formula, symmetry, case, method, remark, energy relative to the I4/mcm structure [meV/atom]
Co1 Si2, "C2/m, #12", -, DFT-LDA, doubtful: it includes the strain energy of another functional's geometry, 7.69
TlSe-type InGaSe₂, -, initial symmetry I4cm, MACE-MPA-0 (machine-learned potential), -, -11.62
Se2 Sn1, "Pa-3, #205", -, DFT-LDA, -, 33.69
Ca2Ag, P-62m, -, r2SCAN-L, doubtful: it includes the strain energy of another functional's geometry, 4.59
Al1 In1 Te2, "R3m, #160", -, HSE06 hybrid DFT, doubtful: it includes the strain energy of another functional's geometry, 103.7
Zr2Si, P63/mmc, -, WC, doubtful: it includes the strain energy of another functional's geometry, 172.2